According to PBEsol, tetragonal Mn1 Rh4 (space group I4/m, tetragonal) (remark: not the ground state) has a total magnetic moment per atom of 0.55 Bohr magnetons per atom.